Simulation summary

r2SCAN+rVV10 predicts that KNaB2S4 (P-1, triclinic) has a bulk modulus B of 27 GPa.

PBEsol against the same mixture gives lithium ozonide (LiO3) (Imm2, orthorhombic) (compare: mixture) an energy above the competing phase assemblage at the GGA-PBEsol level of 32 meV/atom.

DFT-PBE gives MnNi3N (Pm-3m) a net spin moment of 1.1 Bohr magnetons per atom.

r2SCAN+rVV10 predicts that KCaYSe3 (P21/m) (remark: the crystal is unstable) has an energy change ΔE on giving off solid Se of 4.02 eV/atom.

DFT (r2SCAN) gives U3Rh4Ge4 (Immm, orthorhombic) an average volume per atom of 19 Å^3/atom.

r2SCAN+rVV10 predicts that Ba2ThTe4 (Cmmm, orthorhombic) has a net spin moment of 0.0 Bohr magnetons per atom.

DFT-PBE predicts that LuIr2Ge (I4/mmm, tetragonal) (no spin) has a formation enthalpy of -0.5 eV/atom.

hybrid DFT (HSE06) predicts that Cr2TaNbO8 (Imm2, orthorhombic) has a calculated smallest direct gap of 3.63 eV.

DFT (r2SCAN) predicts that K4HgO3 (C2/m, monoclinic) has a net spin moment of 0.0 Bohr magnetons per atom.

DFT-PBE gives Sr2AuAs (Fm-3m, cubic) a formation enthalpy of -1.0 eV/atom.

DFT-PBE predicts that cubic nickel diphosphide has a density ρ of 4.91 g/cm^3, a cohesion energy of 4.31 eV/atom and a density of states at the Fermi level of 0.11 per eV per atom. In experiments on it, the density is 4.7 g/cm³ (pyrite).

DFT (r2SCAN) predicts that dimagnesium titanate (Mg2TiO4) (Pbam, orthorhombic) has a density ρ of 3.74 g/cm^3, an E_hull (compound itself excluded from the hull) of 67 meV/atom and a cohesion energy of 5.88 eV/atom. Experiment gives Mg2TiO4 (cubic, Fd-3m) a density of 3520 kg/m³.

DFT-PBE gives CrIr3 (P6_3/mmc, hexagonal) a net spin moment of 0.2 Bohr magnetons per atom.

r2SCAN+rVV10 predicts that ThNBr (P63/mmc) (no spin) has a density ρ of 8.15 g/cm^3 and a cohesion energy of 6.09 eV/atom.

r2SCAN+rVV10 predicts that AcAgSe2 (I4/mcm, tetragonal) has a net spin moment of 0.0 Bohr magnetons per atom.

r2SCAN+U predicts that infinite-layer SrFeO2 (P4/mmm) (gap: own, wavelength: 589, thickness: 500) has a calculated absorption onset offset E_onset − E_g of 0.71 eV, a calculated Kane energy parameter of the lowest vertical band-to-band transition of 2.32 eV, a refractive index at 589 nm of 2.43 and an optical birefringence at 589 nm of 0.499.